formula & symmetry & method & result \\
\hline
orthorhombic Ca2 Nb2 O7 & Cmc2$_{1}$ & PBEsol & calculated E$_{g}$^dir 3.186 eV \\
monoclinic Na2 Se5 & C2/m & HSE06 & calculated E$_{g}$^dir 1.582 eV; directionally averaged hole effective mass (harmonic mean) 0.415 m₀ \\